DFT results

Compound & Symmetry & Theory & Formation energy from the elements [eV atom⁻¹] \\
\hline
MnZnS2 & P-6m2, #187 & DFT (PBEsol) & -0.48 \\
MnCoGe & P63/mmc, #194 & MACE-MPA-0 (machine-learned potential) & -0.22 \\